DFT results

When the gas-phase dissociative ionization e⁻ + InF3(NHMe2) → InF3 + HNMe2⁺ + 2 e⁻ is calculated with PBE0-D3(BJ)//ωB97X-D3(BJ) (remark: not checked against measurements), the 0 K thermochemical limit for the reaction is 9.67 eV. We ran CCSD(T)//ωB97X-D3(BJ) on the gas-phase dissociative electron attachment e⁻ + AlH(NEt2) → AlH + NEt2⁻ (remark: not checked against measurements) and found that its 0 K thermochemical limit for the reaction is 1.72 eV. When the gas-phase EI fragmentation MoO(NH2) + e⁻ → [Mo(NH2)]⁺ + O + 2e⁻ is calculated with r2SCAN-D4//ωB97X-D3(BJ) (remark: not checked against measurements), the 0 K thermochemical limit for the reaction is 13.41 eV. We ran r2SCAN-D4//ωB97X-D3(BJ) on the gas-phase dissociative electron attachment e⁻ + AsH2Me → AsHMe + H⁻ (remark: not checked against measurements) and found that its 0 K thermochemical limit for the reaction is 2.33 eV. We ran PBE0-D3(BJ)//ωB97X-D3(BJ) on gas-phase dissociative attachment (e + GaCl2(NH3) → NH3 + GaCl2⁻) (remark: not checked against measurements) and found that its 0 K thermochemical limit for the reaction is -2.04 eV. We ran r2SCAN-D4//ωB97X-D3(BJ) on the gas-phase ion-pair formation e⁻ + GaH(OtBu) → GaH⁻ + OtBu⁺ (rearranged) + e⁻ (remark: not checked against measurements) and found that its 0 K thermochemical limit for the reaction is 8.15 eV. When the gas-phase ion-pair formation e⁻ + tmeda → CH3NCH2CH2N(CH3)2⁺ (rearranged) + CH3⁻ + e⁻ (parent molecule: tetramethylethylenediamine) is calculated with PBE0-D3(BJ)//ωB97X-D3(BJ) (remark: not checked against measurements), the 0 K thermochemical limit for the reaction is 8.02 eV. We ran PBE0-D3(BJ)//ωB97X-D3(BJ) on the gas-phase dissociative electron attachment e⁻ + Hf(iPr)(OMe)3 → Hf(iPr)(OMe)2⁻ + OCH3 (remark: not checked against measurements) and found that its 0 K thermochemical limit for the reaction is 4.88 eV. When the RuOBr3 + Br⁻ channel of DEA to gaseous RuOBr4 is calculated with r2SCAN-D4//ωB97X-D3(BJ) (remark: not checked against measurements), the 0 K thermochemical limit for the reaction is -2.03 eV. When the dissociative (e,2e) reaction of gas-phase ReO leading to O⁺ and atomic Re is calculated with ωB97M-V//ωB97X-D3(BJ) (remark: not checked against measurements; a ground state's spin is unsure; lacks the spin-orbit correction), the 0 K thermochemical limit for the reaction is 18.56 eV. When the gas-phase dissociative electron attachment e⁻ + Si(vinyl)4 → Si(vinyl)3⁻ + C2H3 is calculated with r2SCAN-D4//ωB97X-D3(BJ) (remark: not checked against measurements), the 0 K thermochemical limit for the reaction is 2.49 eV. When the gas-phase dissociative ionization e⁻ + RuCpCl(CO)2 → RuCl(CO)2 + Cp⁺ + 2 e⁻ is calculated with B2GP-PLYP-D3(BJ)//ωB97X-D3(BJ) (remark: not checked against measurements), the 0 K thermochemical limit for the reaction is 11.95 eV. We ran ωB97M-V//ωB97X-D3(BJ) on the gas-phase ion-pair formation e⁻ + Se(vinyl)2 → Se(vinyl)⁻ + C2H3⁺ + e⁻ (remark: not checked against measurements) and found that its 0 K thermochemical limit for the reaction is 9.44 eV. We ran B2GP-PLYP-D3(BJ)//ωB97X-D3(BJ) on the gas-phase dissociative ionization e⁻ + Mg(NMe2) → Mg + NMe2⁺ + 2 e⁻ (remark: not checked against measurements; a ground state's spin is unsure; the ion is taken intact, though it has a lower isomer) and found that its 0 K thermochemical limit for the reaction is 10.12 eV. We ran PBE0-D3(BJ)//ωB97X-D3(BJ) on the gas-phase dissociative electron attachment e⁻ + MgCpH → MgH⁻ + Cp (remark: not checked against measurements) and found that its 0 K thermochemical limit for the reaction is 2.75 eV. We ran CCSD(T)//ωB97X-D3(BJ) on the gas-phase dissociative electron attachment e⁻ + Hdmap → (CH3)2NCH2C(CH3)OH⁻ + H (parent molecule: 1-dimethylamino-2-propanol) (remark: not checked against measurements) and found that its 0 K thermochemical limit for the reaction is 3.93 eV. When the gas-phase dissociative electron attachment e⁻ + Si(NH2)(OMe) → Si(OMe)⁻ + NH2 is calculated with ωB97M-V//ωB97X-D3(BJ) (remark: not checked against measurements), the 0 K thermochemical limit for the reaction is 4.16 eV. When the gas-phase dissociative ionization e⁻ + Co(CO)2(NO)(CNMe) → Co(CO)(NO)(CNMe)⁺ + CO + 2 e⁻ (CNMe: methyl isocyanide) is calculated with PBE0-D3(BJ)//ωB97X-D3(BJ) (remark: not checked against measurements), the 0 K thermochemical limit for the reaction is 8.01 eV. We ran B2GP-PLYP-D3(BJ)//ωB97X-D3(BJ) on the gas-phase dissociative electron attachment e⁻ + AlF2Cl → AlFCl + F⁻ (remark: not checked against measurements) and found that its 0 K thermochemical limit for the reaction is 3.22 eV. We ran CCSD(T)//ωB97X-D3(BJ) on the O⁻ + WCl2⁺ ion-pair channel of gas-phase WOCl2 under electron impact (remark: not checked against measurements; some of this molecule's thresholds have a large triples correction; a ground state's spin is unsure) and found that its 0 K thermochemical limit for the reaction is 14.30 eV. We ran B2GP-PLYP-D3(BJ)//ωB97X-D3(BJ) on the gas-phase dissociative ionization e⁻ + AlMe3(NMe3) → AlMe2(NMe3)⁺ + CH3 + 2 e⁻ (remark: not checked against measurements) and found that its 0 K thermochemical limit for the reaction is 8.21 eV. We ran r2SCAN-D4//ωB97X-D3(BJ) on the gas-phase EI fragmentation MoSF4 + e⁻ → [MoSF3]⁺ + F + 2e⁻ (remark: not checked against measurements) and found that its 0 K thermochemical limit for the reaction is 13.11 eV. We ran B2GP-PLYP-D3(BJ)//ωB97X-D3(BJ) on the gas-phase dissociative electron attachment e⁻ + MoO2EtCl → Mo(O)EtCl + O⁻ (remark: not checked against measurements; a ground state's spin is unsure) and found that its 0 K thermochemical limit for the reaction is 5.34 eV. When the gas-phase ion-pair formation e⁻ + Zn(NEtMe) → Zn⁺ + NEtMe⁻ + e⁻ is calculated with r2SCAN-D4//ωB97X-D3(BJ) (remark: not checked against measurements), the 0 K thermochemical limit for the reaction is 9.38 eV.